Simulation summary

r²SCAN gives HfTa2Si6 in C222 a unit-cell parameter a of 4.846 Å, a b of 8.334 Å and a c-axis lattice parameter of 6.637 Å.
r²SCAN predicts that a lead substitutional on antimony in Al2 K2 O7 Sb2 in P-3m1, No. 164 (substituted fraction x = 1/4) has a unit-cell parameter a of 5.683 Å, a c-axis lattice parameter of 8.095 Å, a ⟨d⟩ from the doped site to its 3 NNs of 2.088 Å and a relative change in volume per atom of 1.647 %.
PBE+D3(BJ) predicts that ordered W0.5Mo0.5S1.5Te0.5 in P3m1, No. 156 has a unit-cell parameter a of 3.236 Å and a c-axis lattice parameter of 24.91 Å.
PBE+D3(BJ) predicts that S4 Sn1 Ti1 in C2/m, No. 12 has a unit-cell parameter a of 12.68 Å, a b of 3.523 Å, a c-axis lattice parameter of 6.244 Å and an angle between the a and c axes of the conventional cell of 118.4 deg.
PBE+D3(BJ) gives ordered YCI0.5Br0.5 in Cm, No. 8 a unit-cell parameter a of 7.066 Å, a b of 3.803 Å, a c-axis lattice parameter of 10.13 Å, a volumetric mass density of 5.000 g/cm³, a mean nearest-neighbour distance of 2.209 Å and an angle between the a and c axes of the conventional cell of 94.36 deg.
PBEsol predicts that Cd5 Mg1 Se5 Te1 in Cm, No. 8 has a unit-cell parameter a of 14.37 Å, a b of 4.347 Å and a c-axis lattice parameter of 12.21 Å.
PBEsol predicts that C1 Ge1 Si2 in P3m1, No. 156 has a unit-cell parameter a of 3.416 Å and a c-axis lattice parameter of 5.968 Å.
r²SCAN predicts that a sulfur substitutional on nitrogen (site 2 of 7) in Al2 N7 Sc2 Y3 in R3m, No. 160 (substituted fraction x = 1/21) has a unit-cell parameter a of 3.258 Å, a c-axis lattice parameter of 55.69 Å, a ⟨d⟩ from the doped site to its 6 NNs of 2.502 Å and a relative change in volume per atom of 3.035 %.
PBEsol gives Ga3 Te4 in I4_1/amd, No. 141 a unit-cell parameter a of 8.222 Å and a c-axis lattice parameter of 11.66 Å.
PBEsol predicts that Li substituting for Cu (next to 2 Au and 6 Bi) in AuCu2Bi3 in P-3m1 (25% Li) has a unit-cell parameter a of 4.420 Å, a c-axis lattice parameter of 15.87 Å, a ⟨d⟩ from the doped site to its 8 NNs of 2.851 Å and a relative change in volume per atom of 0.805 %.
PBE predicts that a sheet of Pb2SeS has a unit-cell parameter a of 4.005 Å, a mean nearest-neighbour distance of 2.723 Å, a separation of the outermost nuclei along the surface normal of 1.583 Å, an average distance from Se to its 3 nearest neighbors of 2.810 Å and an average distance from S to its 3 nearest neighbors of 2.699 Å.
PBEsol gives Ge2 Sn1 Te3 in Cm, No. 8 a unit-cell parameter a of 7.402 Å, a b of 12.81 Å, a c-axis lattice parameter of 4.278 Å, a volumetric mass density of 6.413 g/cm³, a mean nearest-neighbour distance of 2.857 Å and an average distance from Te to its 6 nearest neighbors of 3.041 Å.
PBE predicts that a cadmium substitutional on silver in Heusler LiAg2Sn (with 6.25% cadmium) has a unit-cell parameter a of 6.707 Å, a ⟨d⟩ from the doped site to its 8 NNs of 2.965 Å and a relative change in volume per atom of 1.013 %.
r²SCAN predicts that ordered Si0.5Sn0.5 in P6_3mc, No. 186 has a unit-cell parameter a of 4.237 Å, a c-axis lattice parameter of 6.989 Å, a volumetric mass density of 4.487 g/cm³, a mean nearest-neighbour distance of 2.600 Å and a minimum interatomic distance excluding H atoms of 2.600 Å.
PBE predicts that Al substituting for Zn (site 3 of 4) in MgZn4O5 in R3m (1 in 12) has a unit-cell parameter a of 3.266 Å, a c-axis lattice parameter of 39.85 Å, a ⟨d⟩ from the doped site to its 4 NNs of 1.816 Å and a relative change in volume per atom of -0.150 %.
PBEsol predicts that B2 AlPt in Pm-3m, No. 221 has a unit-cell parameter a of 3.060 Å, a volumetric mass density of 12.87 g/cm³, a mean nearest-neighbour distance of 2.650 Å and a shortest interatomic distance of 2.650 Å. When AlPt (P213) is measured, the density is 12.8 g/cm³ (X-ray).